Computed values

- Ga5Al3Te3Se5 in No. 156, at 1 GPa: LDA (remark: doubtful: the gap is so narrow that the bands may be inverted) mean electron mass 0.36 m_e
- Sc4Pt3Zn in P4/mmm, +0.8% biaxial strain in the (001) plane: PBEsol (remark: doubtful) energy relative to the unstrained cell 1.345 meV/atom
- Zr2N2Te in No. 71, +1% biaxial strain in the (001) plane: HSE06 lattice constant a 3.768 Å, lattice constant b 4.140 Å, lattice constant c 12.62 Å, density 5.705 g/cm³, mean distance to the nearest neighbour 2.324 Å, shortest distance from Te to its first shell of neighbours 2.991 Å
- TaTiW2 in No. 221: EAM (force field) transverse speed of sound in a polycrystal 2.597 km/s, elastic Debye temperature 337.9 K
- HfZrVS6 in No. 156: PET-OMat-S+D3(BJ) (machine-learned potential) volume 20 Å³/atom
- TaMoRu3Co3 in No. 115: SevenNet-0 (machine-learned potential) shear modulus (Hill average) 32.89 GPa, Young's modulus (Hill average) 93.90 GPa, elastic constant C11 250.5 GPa, elastic constant C12 219.6 GPa, elastic constant C13 193.0 GPa, elastic constant C33 243.8 GPa
- Cd4Mg3S2Se5 in No. 160, +2.4% biaxial strain in the (11-20) plane, other dimensions held: SevenNet-l3i5+D3(BJ) (machine-learned potential) energy relative to the unstrained cell 11.79 meV/atom, mean in-plane stress, positive in tension 3.583 GPa
- MnPt7 in I4/mmm, +0.5% uniaxial strain along [110]: PBEsol density of states within about 0.2 eV of the Fermi level 1.138 states/eV per atom, spin polarisation near the Fermi level 23.11 %, largest spin moment on one atom 3.641 μB, energy relative to the unstrained cell 0.280 meV/atom, uniaxial stress, positive in tension 1.277 GPa
- Nb2MoAl in No. 221: PET-MAD-S 1.6 (machine-learned potential) transverse speed of sound in a polycrystal 2.749 km/s, elastic Debye temperature 358.7 K
- BaMn2Pb2 in No. 139: HSE06 calculated band gap 0.0 eV
- MnTiVO4 in No. 8, -0.8% biaxial strain in the (010) plane: r2SCAN (remark: doubtful: the average over energy may be far from the value at the Fermi level itself, and can even change the other way) density of states within about 0.2 eV of the Fermi level 0.196 states/eV per atom
- Hg2Cd3S3Te2 in No. 160: PBEsol elastic constant C44 12.09 GPa, Poisson's ratio (Hill average) 0.368, longitudinal speed of sound in a polycrystal 3.308 km/s, transverse speed of sound in a polycrystal 1.511 km/s, elastic Debye temperature 166.1 K